| Crystal | System | Functional | Remark | Na–O distance for the scissile bond (attacked to departing atom) [angstrom] | Na–N distance (attacked atom to the molecule's N) [angstrom] | Separation between the incoming molecule's N and the transferred H [angstrom] | O···H distance (leaving atom to transferred atom) [angstrom] |
|---|---|---|---|---|---|---|---|
| Na2Si2O5 glass | reaction Na-O + NH3 → Na-NH2 + H-O of one molecule with one Na-O bond, at one 2.27 Å bond picked for a low transition state, with the attacked Na bonded to 4 O, and the leaving O to 1 Si and 3 Na at angles of 88°, 120° and 139° to the bond, with the molecule beside it, before it reacts | r²SCAN+rVV10 | a learned potential made the glass; other bonds change too | 3.62 | 2.42 | 1.04 | 1.79 |